Formula	Space group	Case	Theory	Remark	Result
TiAgSn	F-43m, no. 216	-	PBEsol+SOC	not the ground state	net magnetization 0.19 μ_B/atom
BaPtZn	Cmcm	-	GGA-PBEsol	-	density of electronic states g(E) within roughly 0.4 eV on either side of the Fermi level 0.457 states/eV per atom
LiSn$_{2}$I$_{5}$	C2, no. 5	-	HSE	-	lowest zone-center optical phonon frequency (negative if imaginary) -42.82 cm-1
ScInBiO$_{2}$	I4mm, no. 107	-2.4% biaxial strain in the (001) plane	MACE-MPA-0 (machine-learned potential)	without LO-TO splitting	maximum zone-center phonon frequency (no LO-TO splitting) 572 cm-1